Computed values

LaRuIrP₂ (space group P4/nmm, no. 129); DFT-PBEsol; lowest optical phonon at the zone centre (negative if imaginary): 88.77 cm⁻¹
V₇Mo₂ (space group C2/m, no. 12); r2SCAN+rVV10; density of states within about 0.2 eV of the Fermi level: 1.293 states/eV per atom
M'-YTaO₄ (space group P2/c, no. 13), Sr_Y, 1 in 4; DFT-HSE06; substitution energy: 5.5 eV
Ga₂₀PbN₉P₁₂ (space group Cm, no. 8); DFT-HSE06; theoretical gap between filled and empty levels: 0.000 eV